Calculated properties

[GGA-PBEsol] low-cristobalite SiO2(101) (single-silanol coverage: 4.9 nm⁻²), band of the antisymmetric Hf-Cl stretch of Cl bonded to Hf (one mode per cell) at the reacting site after the step Zr-O-H* + HfCl4 → Zr-O-HfCl3* + HCl (earlier: ZrCl4 binds at O-H and loses Cl as HCl, then H2O replaces the grafted group's Cl with OH, releasing HCl (three times)), A_cell = 1.6 nm² (remark: not checked against measurements; the product may have lower forms; less sure, as it couples to atoms that were held): infrared intensity (per cell, field normal to the surface) = 1.1 km/mol